Calculated properties

GeBiGa3Te7 [P3m1, No. 156] (-0.75% biaxial strain in the (0001) plane) was studied in rVV10, where its energy relative to the unstrained cell equals 0.534 meV/atom and its mean in-plane stress, positive in tension equals -0.439 GPa.